First-principles data

At the PBEsol level, orthorhombic VW₂CN₂ in Amm2, orthorhombic shows a polycrystalline longitudinal elastic wave velocity vl of 7.365 km/s, a transverse acoustic velocity vT in polycrystalline form of 4.358 km/s and a Debye temperature from elastic constants of 675.8 K.

According to LDA, tetragonal Sc₃Zn₂Ga in P4/mmm, tetragonal has a density of states within about 0.2 eV of the Fermi energy of 0.853 states/eV per atom.

According to EAM (force field), Co5Pt in Cmmm has an average volume per atom of 11.6 Å³/atom.

According to PBEsol, NaAlMo2O8 in P-3m1 has an elastic stiffness coefficient c33 of 48.37 GPa, an elastic stiffness coefficient c44 of 20.71 GPa, a Poisson's ratio (Voigt–Reuss–Hill average) of 0.269, a polycrystalline longitudinal elastic wave velocity vl of 4.976 km/s, a transverse acoustic velocity vT in polycrystalline form of 2.797 km/s and a Debye temperature from elastic constants of 384.1 K.

According to r2SCAN, ScFe in Pm-3m has an average volume per atom of 17.0 Å³/atom.

According to PBEsol, tetragonal Ti₂Te in I4/mmm, tetragonal has a ρph(300 K) in the ab plane of 21.78 micro-ohm cm, a ρph(300 K) along c of 17.69 micro-ohm cm, an e-ph coupling constant of 0.335 and a conduction-electron mean free path at room temperature of 5.956 nm.

According to r2SCAN+SOC, hexagonal Hf₃Sn in P6₃/mmc, hexagonal has an average volume per atom of 21.4 Å³/atom.

At the PBEsol level, orthorhombic Ta₂Nb₂AsN₃ in Pmm2, orthorhombic shows a lowest ω_opt(Γ) (< 0 if imaginary) of 80.80 cm⁻¹.

According to r2SCAN+rVV10, tetragonal AgCu₈ in I4/mmm, tetragonal has a ΔHf of 0.05 eV/atom.

At the HSE06 level, rhombohedral Au₂In₂SnSb in R3m, rhombohedral shows an average volume per atom of 24.8 Å³/atom.

According to PET-OMAD-S (machine-learned potential), tetragonal PtAg₂Au in P4/mmm, tetragonal has an average volume per atom of 16.2 Å³/atom.

According to r2SCAN, YInCO in R-3m has an average volume per atom of 15.7 Å³/atom.

At the rVV10 level, rhombohedral La₂GaAl in R3m, rhombohedral shows a ΔHf of -0.31 eV/atom.

According to r2SCAN, orthorhombic CaAg₄P₂ in Cmmm, orthorhombic (at 10 GPa) has a calculated band gap of 0.00 eV.

According to r2SCAN, monoclinic CdSbP in C2, monoclinic has an electron effective mass of 0.23 mₑ.

According to HSE06, TaAu3Zn2 in P4/mmm (on the lattice of TaCu3Zn2) has a calculated band gap of 0.00 eV.

At the HSE06 level, rhombohedral Y₂ZnGeO₆ in R3, rhombohedral shows an average volume per atom of 11.5 Å³/atom.

At the OFR2 level, tetragonal RhCu₄ in I4/m, tetragonal shows a calculated band gap of 0.00 eV.

At the r2SCAN level, orthorhombic FrTl₂NbSe₂S₂ in Fmm2, orthorhombic shows a ΔHf of -0.98 eV/atom.

According to MS-B86bl, WRh4 in I4/mmm has a density of states within about 0.2 eV of the Fermi energy of 1.004 states/eV per atom.

At the r2SCAN level, rhombohedral In₄NPAs₂ in R3m, rhombohedral (-1% uniaxial strain along [1-100]) shows a mean lateral strain ε_lat of 0.315 %.

According to r2SCAN, monoclinic Ca₂N₂F in C2/c, monoclinic (+2% biaxial strain in the (001) plane) has an average volume per atom of 15.2 Å³/atom.

At the r2SCAN level, Ga2Al2BP5 in R3m (+1.5% biaxial strain in the (10-10) plane, other dimensions held) shows a calculated band gap of 1.00 eV.

According to r2SCAN, hexagonal SrMg₂Ag₃ in P6/mmm, hexagonal has an average volume per atom of 22.8 Å³/atom.